With PBEsol on HSE06 geometries, we obtain for B on C's site next to interstitial C in 4H-SiC (space group P63mc) (4H polytype, charge 0, spin 1/2, on the quasi-cubic site of C, about Cs symmetry, nucleus: C with 4 Si at 1.85 to 1.89 Å, 2.8 Å from the atom with the most spin, mean of 2 alike) (remark: this charge is never the stable one) an isotropic ¹³C hyperfine coupling a of 16.3 MHz, an axial ¹³C hyperfine coupling b (A∥ = a + 2b) of 1.56 MHz and a net spin on the atom (in its Voronoi cell) of 0.018 electrons.